W6Ag [C2/m]; DFT-HSE06; D(E) averaged from about 0.2 eV below to about 0.2 eV above E_F: 0.377 states/eV per atom
ordered Ta0.25Nb0.75Co2 [P3m1, #156], neutral Co antisite on the Nb site (next to 12 Co, 3 Nb and 1 Ta), 36-atom supercell; r²SCAN+rVV10; D(E) averaged from about 0.4 eV below to about 0.4 eV above E_F: 1.135 states/eV per atom; degree of spin polarisation around E_F: -22.13 %; total magnetic moment per cell: 43.67 Bohr magnetons; largest on-site spin moment: 1.781 Bohr magnetons